When 1,3-diisopropylimidazol-2-ylidene adsorbed on clean Mo(110) (cell footprint 1.12 nm²) is calculated with r2SCAN+rVV10, the change in the surface-normal dipole moment per cell on adsorption, positive if its positive end is on the vacuum side is 0.94 e Å, the Δφ on adsorption is -1.55 eV, the zero-point vibrational energy correction to E$_{ads}$ is -0.09 eV and the harmonic adsorption entropy at 250 °C and 1 bar is -218 J/(mol K). We ran HSE06 on interstitial oxygen in amorphous indium gallium zinc oxide (In:Ga:Zn = 4:2:3) (at a site where it rests at charge 0 as a peroxide ion, with O bonded to Ga at 1.96 Å, Zn at 2.07 Å, and O bonded to Zn at 2.19 Å, In at 2.29 Å, In at 2.37 Å) (remark: a learned potential made the glass; not checked against measurements, and a related check on crystals missed; a single hole may be bound too weakly; one site in one model) and found that its effective correlation energy U is -1.36 eV. When the reaction O-H* + Ru(EtCp)2 → O-Ru(EtCp)* + EtCpH (Ru(EtCp)2 = bis(ethylcyclopentadienyl)ruthenium) at a full inhibitor layer of dichlorodimethylsilane (bound by SiMe2Cl2 + H* → SiC2H6Cl* + HCl; 2.8 per nm²) on amorphous SiO2 with 4.1 OH per nm² (1.45 nm² cell, gas at 10 Pa) is calculated with transition-state theory on r2SCAN+rVV10 (remark: not checked against measurements; one patch of a glass that a learned potential made; the slab has a lower form; with estimated vibrations), the Arrhenius activation energy at 250 °C, relative to the adsorbed state is 2.31 eV, the log10 of the frequency factor for reaction of the adsorbed molecule in s⁻¹ at 250 °C is 11.1, the log10 of the rate constant from the adsorbed state in s⁻¹ at 250 °C is -11.1, the log10 k$_{r}$ (reverse reaction, k$_{r}$ in s⁻¹) at 250 °C is 9.4, the −k$_{B}$ d ln k$_{des}$/d(1/T) of the gaseous product at 250 °C is 0.74 eV and the log10 of the prefactor of desorption of the gaseous product in s⁻¹ at 250 °C is 17.7. When the reaction cymene* + O* → cyclo[C(CH(CH2)(CH3))CHCHC(CH3)CHCH]* + OH* on Ru(10-15) (cymene: p-cymene) is calculated with RPBE//rev-vdW-DF2, the activation barrier from reactants adsorbed at infinite separation is 1.78 eV. We ran ωB97M-V//ωB97X-D3(BJ) on gaseous La(SH) (name: (sulfanyl)lanthanum) (remark: spin-contaminated; not a one-electron transition, so may not be a spectrum's first strong band) and found that its cation relaxation energy (E$_{relaxed}$ − E$_{neutral}$ geometry) is 0.01 eV. We ran r2SCAN+rVV10 on the reaction Si-C + HF → Si-F + H-C of one molecule with one Si-C bond in amorphous SiOCN (hydrogen content 11 at.%, cell composition Si$_{40}$O$_{40}$N$_{18}$C$_{10}$H$_{14}$) (before reaction, with the molecule sitting by one 1.84 Å bond taken as typical, where the attacked silicon bonds to 1 O and 3 C and the departing carbon to 2 H and 2 Si, making angles of 105°, 109° and 114° with the bond) (remark: the glass is a bond-switching model) and found that its Bader charge on the attacked Si atom is 2.87 e, its partial charge (Bader) on the leaving C is -1.48 e, its atoms-in-molecules (AIM) net charge of the molecule's fluorine is -0.81 e and its Bader charge of the transferred hydrogen is 0.74 e. When an O atom (bonded to F and 2 Al of the surface) of reacted atomic O (turned into FO (with F from the slab, on Al)) on fluorinated α-Al2O3(0001), with 15.3 bridging F per nm² (coverage 0.73 per nm²) is calculated with r2SCAN on r2SCAN+rVV10 geometries (remark: other products may be lower; less sure, as electrons probably drifted into a level that the hole pulls down), the atoms-in-molecules (AIM) charge on O with the core vacancy present and its charge counted is -0.36 e and the Bader electron gain ΔN of the adsorbate in response to core ionization (overestimates the transferred charge) is 0.67. We ran RPBE//rev-vdW-DF2 on the reaction step RhCl(PF3)2* + Al(CH3CH(CH2)CH3)3* → Rh(PF3)2* + Al(CH3CH(CH2)CH3)3Cl* on RhAl(110) with both Al and Rh in the terminating layer (remark: this method puts whole depositions too far uphill) and found that its ΔE$_{rxn}$ (species adsorbed separately) is -0.85 eV. When CH$_{3}$O overlayer on Rh(111) (1.01 nm² of surface per periodic cell) is calculated with RPBE//rev-vdW-DF2, the adlayer formation energy per adsorbate at 1.0 nm⁻², from CH$_{4}$(g), H$_{2}$O(g) and H$_{2}$(g) is 1.68 eV, the adlayer formation energy per adsorbate at 3.0 nm⁻², from CH$_{4}$(g), H$_{2}$O(g) and H$_{2}$(g) is 1.71 eV, the adlayer formation energy per adsorbate at 4.0 nm⁻², from CH$_{4}$(g), H$_{2}$O(g) and H$_{2}$(g) is 1.72 eV, the adlayer formation energy per adsorbate at 5.0 nm⁻², from CH$_{4}$(g), H$_{2}$O(g) and H$_{2}$(g) is 1.83 eV, the adlayer formation energy per adsorbate at 6.0 nm⁻², from CH$_{4}$(g), H$_{2}$O(g) and H$_{2}$(g) is 1.89 eV and the adlayer formation energy per adsorbate at 7.0 nm⁻², from CH$_{4}$(g), H$_{2}$O(g) and H$_{2}$(g) is 1.93 eV. When a molecule of O$_{2}$ occupying an interstice of an amorphous InGaZnO$_{4}$ network quenched at 270 kelvin per picosecond (at a site beside a void where it rests at charge 0 as a triplet O2 molecule, with O bonded to In at 2.60 Å, and O bonded to Zn at 2.37 Å) is calculated with HSE06 (remark: a learned potential made the glass; not checked against measurements, and a related check on crystals missed; one site in one model), the (0/−2) thermodynamic transition level below the conduction band edge is 0.81 eV, the (0/−1) thermodynamic transition level below the conduction band edge is 1.05 eV and the (−1/−2) thermodynamic transition level below the conduction band edge is 0.58 eV. We ran harmonic transition-state theory on rev-vdW-DF2 on the reaction AlH(CH3)2Br* + ScBr2* → Al(CH3)2Br* + ScHBr2* on Al/Sc-terminated Al3Sc(111) (remark: this method missed its lab check on barriers; the saddle is only one stage's, and another may be higher; the barrier may be too low, as DFT didn't follow the whole path; DFT didn't follow the whole path) and found that its log10 of the forward rate constant in s⁻¹ at 200 °C, per site at unit coverages is 13.0, its log10 of the forward rate constant in s⁻¹ at 300 °C, per site at unit coverages is 13.1, its log10 of the forward rate constant in s⁻¹ at 400 °C, per site at unit coverages is 13.1 and its log10 k$_{b}$ (s⁻¹ per site, unit coverages) at 300 °C is 11.7. We ran r2SCAN-D4//ωB97X-D3(BJ) on gaseous ReF3 (name: rhenium trifluoride) (remark: not checked against measurements) and found that its vertical IE is 8.86 eV, its adiabatic ionization energy is 8.77 eV, its vertical electron affinity (VEA) is 0.75 eV, its electron affinity (adiabatic) is 1.75 eV and its anion vertical detachment energy is 2.11 eV. When splitting of CH$_{2}$OH* into co-products CH$_{2}$* and OH* on the (111) face of platinum is calculated with harmonic transition-state theory on r2SCAN+rVV10//rev-vdW-DF2 (remark: the same calculation in rev-vdW-DF2 missed its lab check on barriers), the log10 of the forward rate constant in s⁻¹ at 200 °C is 0.1, the log10 of the forward rate constant in s⁻¹ at 300 °C is 2.4, the log10 of the forward rate constant in s⁻¹ at 400 °C is 4.1 and the log10 k$_{b}$ (s⁻¹ per site, unit coverages) at 300 °C is 6.4. When CaIrSi$_{3}$ in I4mm (after r2SCAN structural relaxation) is calculated with r2SCAN+SOC + Boltzmann transport with a constant mean free path (remark: not checked against measurements), the transverse orbital magnetoresistance Δρ/ρ at Bλ = 100 T nm (averaged over three axes) is 1.2 %, the transverse orbital magnetoresistance Δρ/ρ at Bλ = 1000 T nm (averaged over three axes) is 33 %, the orbital contribution to the longitudinal magnetoresistance at Bλ = 100 T nm, averaged over x, y and z is 0.48 % and the orbital contribution to the longitudinal magnetoresistance at Bλ = 1000 T nm, averaged over x, y and z is 13 %. When interstitial Ca in amorphous SiBCN containing 8% H (in charge state +2, E$_{F}$ = (E$_{VBM}$ + E$_{CBM}$)/2, averaged over the most favourable site per cell) is calculated with HSE06 on r2SCAN geometries (remark: not checked against measurements; the glass is a bond-switching model; the guest binds to a flaw of the glass in some cells; the glass settled further in some cells), the dissolution energy with respect to a free Ca atom is -3.68 eV. When a free-standing [001] nanowire (d = 0.47 nm) of NiSi in Pnma (Ni$_{4}$Si$_{4}$ per period, 8 atoms in total) is calculated with PBEsol on rescaled r2SCAN geometries, the highest atom-resolved magnetic moment is 0.45 μB, the minimum local magnetic moment (negative if antiparallel to the largest) is 0.00 μB and the net magnetic moment per 8-atom cell (sum of atomic moments) is 1.73 μB. When a surface Si atom (bonded to 3 N, and to N of the adsorbate; 1.4 Å below the adsorbate-free surface's top heavy atom) beside intact adsorbed BuNH2 on amorphous Si3N4 with 4.3 NH2 and 4.3 NH per nm² (coverage 0.86 per nm²) is calculated with PBEsol ΔSCF on r2SCAN+rVV10 geometries (remark: its lab check passed, but had no case like this; one small patch, and a learned potential made the glass; the surface is metastable, as it has a lower form; a bond of the surface opens), the Si 2p3/2 binding energy (referenced to the vacuum level of the adsorbate-free surface, calibrated to one measured line) is 106.17 eV and the ΔBE(Si 2p3/2) vs. the substrate peak is 1.06 eV. We ran optB88-vdW//r2SCAN+rVV10 on the reaction C5H13O2Si* + H2O → C5H14O3Si + H* at a full inhibitor layer of trimethoxy(propyl)silane (bound by Si(nPr)(OMe)3 + H* → SiC5H13O2* + CH4O; 2.5 per nm²) on a-HfO$_{2}$ (6.7 OH/nm²) (cell footprint 1.19 nm²) (remark: r2SCAN+rVV10 missed its lab check on layers' densities and losses; one patch of a glass that a learned potential made) and found that its reaction energy from the separated reactants to the adsorbed products is -0.17 eV, its reaction energy between isolated reactants and isolated products is 1.27 eV and its by-product desorption energy is 1.44 eV. When gaseous NO3 (name: the neutral radical of the nitrato ligand) is calculated with r2SCAN-D4//ωB97X-D3(BJ) (remark: not checked against measurements), the vertical IE is 12.93 eV, the IE_ad (cation made up of loosely associated fragments) is 11.88 eV, the vertical electron affinity (VEA) is 3.21 eV and the anion vertical detachment energy is 3.59 eV. We ran HSE06 (partly with r2SCAN force constants) + T-matrix and Boltzmann transport on a Gd-for-Al substitution in wurtzite AlN in P6$_{3}$mc (charge state 0, defect concentration 1×10²⁰ cm⁻³, orientational average) (remark: the same calculation in r2SCAN missed its lab check) and found that its phononic thermal conductivity k$_{ph}$ at 200 K is 142 W/m·K, its phononic thermal conductivity k$_{ph}$ at 400 K is 93.6 W/m·K and its phononic thermal conductivity k$_{ph}$ at 600 K is 69.5 W/m·K. We ran PBEsol on r2SCAN geometries on the mean line of the regular O atoms 3 to 5.5 Å from the metal in the amorphous HfO2 in a stack of Ru/a-HfO$_{2}$/Ru junction with (0001)-oriented electrodes (remark: one small model of the interface; the stack has a lower, rebuilt form) and found that its 1σ site-to-site variation in initial-state ΔBE(O 1s) is 0.26 eV. When the A-type step on the (111) surface of CoSi$_{2}$ (fluorite structure, unreconstructed, terraces terminated by a complete Si-Co-Si trilayer, single-layer step, from vicinal (112) with terrace width 8.7 Å, third most stable edge termination in PBEsol at mid-range chemical potentials, lowest-coordinated atom 4-fold Co, Si deficit of 1 per period relative to bulk plus terraces) is calculated with LDA on rescaled PBEsol geometries (remark: the same calculation in r2SCAN+rVV10 missed its lab check), the step formation energy per period at chemical potentials midway between the elemental limits is 1637 meV, the step energy per unit length at chemical potentials midway between the pure-element limits is 437.8 meV/Å, the formation energy per step period at the chemical potential of elemental cobalt is 1175 meV and the formation energy per step period at the chemical potential of elemental silicon is 2098 meV. When H on the O site of o-Hf$_{0.5}$Zr$_{0.5}$O$_{2}$ sandwiched between TiN(111) electrodes having 5.6 more O per nm² (site bound to 2 Hf and 1 Zr in the o-Hf$_{0.5}$Zr$_{0.5}$O$_{2}$ layer, 8.0 Å away from the electrode's terminating plane at interface 1, defect density 6.3 × 10¹³ cm⁻²) is calculated with r2SCAN (remark: one site in one model; the defect moves or rebonds away from this site; includes another atom's leaving its site; not checked against measurements), the formation energy with the electron reservoir at the electrode Fermi level and H$_{2}$ and O$_{2}$ molecules as the atomic reservoirs is 5.19 eV. We ran PBE0-D3(BJ)//ωB97X-D3(BJ) on gaseous SeCl(NHMe) (name: chloro(methylamido)selenium) (remark: not checked against measurements) and found that its vertical IE is 8.80 eV, its adiabatic ionization energy is 8.31 eV, its adiabatic electron affinity (optimised anion fragmented but still loosely held together) is 1.81 eV and its anion VDE (anion is a weakly bound complex of fragments) is 3.86 eV. We ran PBE0-D3(BJ) on the gas-phase reaction Pt(MeCp)Me3 → PtMe3 + MeCp (remark: not checked against measurements) and found that its enthalpy of bond dissociation at 298 K is 291.8 kJ/mol and its ΔS of reaction at T = 298 K and p = 1 bar is 219 J/(mol K). We ran scalar-relativistic r2SCAN on the isolated neutral S–Pb diatomic system (lowest-energy state found, separate α and β spatial orbitals) and found that its S² expectation value at an internuclear distance of 0.7 Å is 0.00, its S² expectation value at an internuclear distance of 0.8 Å is 0.00, its S² expectation value at an internuclear distance of 0.9 Å is 0.00, its S² expectation value at an internuclear distance of 1 Å is 0.00, its S² expectation value at an internuclear distance of 1.1 Å is 0.00 and its S² expectation value at an internuclear distance of 1.2 Å is 0.00. We ran r2SCAN ΔSCF on r2SCAN+rVV10 geometries on an O atom (bonded to Mo, and to Zr of the surface) of intact adsorbed MoO2Cl2 on hydroxylated monoclinic ZrO$_{2}$($\bar{1}$11) surface (4.5 bridging OH/nm²) (surface coverage 0.75 nm⁻²) (remark: its lab check passed, but had no case like this; a bond of the surface opens) and found that its O 1s binding energy (referenced to the vacuum level of the adsorbate-free surface, calibrated to one measured line) is 535.61 eV, its ΔBE(O 1s) vs. the substrate peak is 0.95 eV, its initial-state O 1s chemical shift referenced to the substrate signal is 1.22 eV and its O 1s final-state shift vs. the substrate line is -0.27 eV. We ran HSE06 on r2SCAN geometries on a Ga atom (bonded to 4 O; to 5 O without the defect; 2.43 Å from the defect) at interstitial H (charge -1; as a hydroxyl; nearest metals Ga at 2.4 Å, In at 2.6 Å, In at 2.7 Å, Ga at 2.8 Å and Ga at 2.9 Å) in amorphous indium-gallium oxide (1:1 In:Ga) (remark: such values missed their lab check; a learned potential made the glass; the structure isn't a minimum in HSE06; metals trap two of the electrons, and in HSE06 such forms are almost never as stable as charge +1; includes a lasting rearrangement of the glass) and found that its gallium-71 quadrupolar coupling C_Q is -10.9 MHz. When the interstitial-substitutional B-F pair (F on the Cu site) in Cu in Fm$\bar{3}$m (supercell: 108 sites, separation: 1.42 Å, shared host neighbors: none, Cu neighbors of B: 4) is calculated with r2SCAN (remark: not checked against measurements; the lone B has another site of nearly the same energy; the interaction reaches far, so further shells and periodic images may matter), the binding energy (positive for attraction) is 0.991 eV. When the TaCl$_{3}$I⁺ + Cl + 2e⁻ channel in electron ionization of gaseous TaCl$_{4}$I is calculated with PBE0-D3(BJ)//ωB97X-D3(BJ) (remark: not checked against measurements), the 0 K thermochemical threshold energy is 10.57 eV. We ran PBEsol on r2SCAN geometries on one impact of a neutral 75 eV Ar atom on bare (100) face of Si with tilted dimers in p(2×2) periodicity (normal impact on a slab at 0 K, aimed 0.1 Å away from the topmost Si, with a top Si atom 0.10 Å off the incident axis and another Si, 1.4 Å deep, 1.82 Å off it) (remark: not checked against measurements; one trajectory, not a mean) and found that its E$_{final}$ − E$_{initial}$ (relaxed slab + outgoing species at rest vs. untouched slab + free projectile) is 6.16 eV. When the gas-phase dissociative ionization e⁻ + TeH(SH) → TeH + SH⁺ + 2 e⁻ is calculated with PBE0-D3(BJ)//ωB97X-D3(BJ) (remark: not checked against measurements), the 0 K thermochemical threshold energy is 12.52 eV.